Computed values

Compound  Method  Remark  Shortest bond from adsorbate F to surface W [Å]  Longest W-F bond length within the adsorbate [Å]
WF6 adsorbed on W(110)  rev-vdW-DF2  an adsorbed state has a lower form, perhaps behind a barrier; some starts fell apart, so it may be short-lived  2.18  1.99